First-principles data

Bi2Pt2HfMg(110) slab in I-42d, 4.6-Å-thick slab / PBEsol / average nearest-neighbor distance: 2.634 Å / z_max − z_min of the slab's atomic positions: 3.232 Å / shortest interatomic distance d_min: 2.507 Å